First-principles data

formula; case; functional; remark; result
GaN(10-10) (clean surface); "surface Ga atom (bonded to 3 N, and to Cl of the adsorbate; 0.1 Å below the adsorbate-free surface's top heavy atom) beside intact adsorbed SiMe3Cl, at a coverage of 1.01/nm²"; r2SCAN ΔSCF on r2SCAN+rVV10 geometries; "its lab check passed, but had no case like this; at best metastable, as a reacted form is lower"; "Ga 2p3/2 chemical shift referenced to the substrate's own Ga 2p3/2 line 0.58 eV; Ga 2p3/2 core-level shift excluding final-state screening, relative to the same line of the substrate 0.53 eV; final-state component of the Ga 2p3/2 CLS (referenced to the substrate line) 0.05 eV"
GaAs(110) (clean surface); "surface Ga atom (bonded to 3 As, and to O of the adsorbate; 0.2 Å below the adsorbate-free surface's top heavy atom) beside the adsorbed product of the step H2O → OH* + H* (H2O dissociates at a bond to H), at a coverage of 0.74/nm²"; PBEsol ΔSCF on r2SCAN+rVV10 geometries; "its lab check passed, but had no case like this; the product may have lower forms"; Ga 2p3/2 chemical shift referenced to the substrate's own Ga 2p3/2 line -0.19 eV
hydroxylated β-Ga2O3(010), with 5.8 terminal OH and 5.8 bridging OH per nm²; "surface Ga atom (bonded to 4 O, and to 2 O of the adsorbate; 1.9 Å below the adsorbate-free surface's top heavy atom) beside the adsorbed product of the step OH* + HCOOH → O2CH* + H2O, coverage 0.73 per nm²"; HSE06 ΔSCF on r2SCAN+rVV10 geometries; "its lab check passed, but had no case like this; the product may have lower forms"; Ga 2p3/2 chemical shift referenced to the substrate's own Ga 2p3/2 line 0.19 eV